First-principles data

- bare monoclinic-phase HfO2 (-111) substrate, O atom (bonded to Mo) of intact adsorbed MoO2Cl2, at a coverage of 0.76/nm²: PBEsol ΔSCF on r2SCAN+rVV10 geometries (remark: not checked against measurements) O 1s core-level shift with respect to Mo-bound O in gaseous MoO2Cl2 -2.25 eV
- α-quartz SiO2(0001) with a geminal silanol density of 9.7 nm⁻², O atom (bonded to O and Si of the surface) of adsorbed atomic O, at a coverage of 0.70/nm²: PBEsol ΔSCF on r2SCAN+rVV10 geometries (remark: not checked against measurements; at best metastable, as a reacted form is lower; a bond of the surface opens; less sure, as electrons probably drifted into a level that the hole pulls down) XPS chemical shift of O 1s vs. O bonded to 2 H in H2O(g) -0.96 eV
- amorphous mixed oxide of indium, gallium and zinc in the atomic proportions 5:1:6, O atom (of a hydroxyl; neighbours Zn at 1.98 Å (which has 3 O), In at 2.21 Å (6 O), In at 2.23 Å (6 O); H at 1.015 Å; 1.01 Å from the defect) at an O vacancy holding two H (charge +2; as one H on metal and a hydroxyl; the missing O was bonded to 1 In, 1 Ga and 1 Zn; nearest metals Zn at 1.7 Å, Ga at 2.0 Å, In at 2.8 Å, Zn at 3.3 Å and Zn at 3.3 Å): r2SCAN ΔSCF (remark: a learned potential made the glass; without the cell's charged background, about 0.2 eV higher per unit of positive charge) O 1s core-level shift (CLS) from the mean O binding energy in the pristine film 1.44 eV
- amorphous indium gallium oxide with an atomic In:Ga ratio of 2:1, O atom (neighbours Ga at 1.89 Å (which has 4 O), In at 2.07 Å (4 O), In at 2.13 Å (5 O); 2.08 Å from the defect) at an O vacancy holding one H (charge +1; as H on metal; the missing O was bonded to 3 In and 1 Ga; nearest metals In at 2.1 Å, Ga at 2.1 Å, In at 2.4 Å, In at 2.6 Å and In at 3.3 Å): r2SCAN ΔSCF (remark: not checked against measurements; a learned potential made the glass; without the cell's charged background, about 0.2 eV higher per unit of positive charge) O 1s core-level shift (CLS) from the mean O binding energy in the pristine film 0.39 eV